r²SCAN with HSE06 band edges run on cubic TaRuSb (#216), antimony-site carbon finished: transition level (+3/+1) above E_v = 0.33 eV, transition level (+3/+1) below E_c = 0.96 eV, donor level (+1/0) above E_v = 0.46 eV, donor ionization energy (+1/0) = 0.83 eV, acceptor ionization energy (0/-1) = 0.58 eV, acceptor level (0/-1) below E_c = 0.72 eV
r²SCAN with HSE06 band edges run on BaWO4-II, oxygen-site chlorine, Wyck. 4e, frac. coords [0.14, 0.75, 0.71] (remark: further charges may be stable) finished: PL band width W(300 K) for hole capture by the 0 state = 0.68 eV
r2SCAN meta-GGA run on rhombohedral La2MgGeO6 (#148), (11-20)-oriented surface, top layer O, then O and O finished: energy of filled surface states above the top of the valence band = 0.30 eV, depth of empty surface states below the conduction band minimum = 0.77 eV, scalar surface stress ½ Tr f (positive if tensile) = 1.3 N/m
PBE0 run on monoclinic HfO2 (#14), hafnium-site indium adjacent to hafnium-site titanium finished: acceptor ionization energy (0/-1) = 0.98 eV, double acceptor level (-1/-2) above E_v = 4.43 eV, triple acceptor level (-2/-3) above E_v = 5.89 eV
r²SCAN with HSE06 band edges run on wurtzite-derived ZnSiN2, silicon vacancy, at the chemical potential limit most favorable to the defect (remark: further charges may be stable) finished: defect formation energy at the valence band maximum (q = +4) = 3.34 eV, defect formation energy at the valence band maximum (q = +3) = 4.05 eV, defect formation energy at the valence band maximum (q = +2) = 5.16 eV, defect formation energy at the valence band maximum (q = +1) = 6.89 eV, defect formation energy at the valence band maximum (q = 0) = 8.88 eV, defect formation energy at the valence band maximum (q = -3) = 15.00 eV
r²SCAN with HSE06 band edges run on wurtzite-derived Mg2PN3, magnesium self-interstitial, at the chemical potential limit most favorable to the defect finished: energy of defect formation with the Fermi level at the gap centre = 5.05 eV
r²SCAN+rVV10 with HSE06 band edges run on rhombohedral ordered ZnTe0.5Se0.5 (#160) finished: Fermi-level limit for hole doping measured upward from the top of the valence band = -0.69 eV, n-type doping limit below the CBM = -0.17 eV
HSE06 hybrid DFT run on tetragonal spinel CuCr2O4, (001)-oriented surface, top layer Cr2O4, then Cu, from the bulk band edges finished: VBM depth below vacuum = 6.0 eV
r²SCAN with HSE06 band edges run on monoclinic Ba2Hf3O8 (#12), hafnium self-interstitial, at the chemical potential limit most favorable to the defect (remark: further charges may be stable) finished: energy of defect formation with the Fermi level at the gap centre = -2.55 eV
HSE06 hybrid DFT run on wurtzite GaN (P63mc), Be on Ga's site next to interstitial F (remark: Be_Ga–F_i(+1) can rearrange into a lower defect; Be_Ga–F_i can rearrange into a lower defect) finished: M_tot (q = +1) = 1 μ_B
r²SCAN+U run on tetragonal Nd4Ni3O8 (#139), (105)-oriented surface, top layer O, then NiO and Nd and, on the other side, top layer O, then Nd finished: γ_avg = 1.19 J m-2, energy of filled surface states above the top of the valence band = 0.57 eV, average tensile surface stress (τ_11 + τ_22)/2 = 1.9 N/m
r2SCAN meta-GGA run on trigonal Sr3HfTi2O9 (#164), (01-11)-oriented surface, top layer Sr3O3, then HfTi2O6, from the bulk band edges finished: VBM depth below vacuum = 4.1 eV
r2SCAN meta-GGA run on tetragonal Ti3Ni4Sb4 (#121), (110)-oriented surface, top layer TiNi2Sb2, then Ni, from the bulk band edges finished: VBM depth below vacuum = 4.7 eV
r2SCAN meta-GGA run on C36 HfZn2 (P63/mmc), (10-10) surface, ending in half a plane of Zn over Hf2Zn3 finished: vacuum work function = 4.2 eV
r²SCAN with HSE06 band edges run on grossular (Ca3Al2Si3O12), calcium-site praseodymium finished: PL band width W(300 K) for hole capture by the 0 state = 0.64 eV
r2SCAN meta-GGA run on Cu12Sb3AsS16 (Amm2), (100) surface, ending in CuSbS2 over S, 2 Cu, S, CuSbS2 and Cu2S2 and, on the other side, ending in S over 2 Cu, S, CuSbS2 and Cu2S2 finished: γ_avg = 0.35 J m-2, average tensile surface stress (τ_11 + τ_22)/2 = 0.7 N/m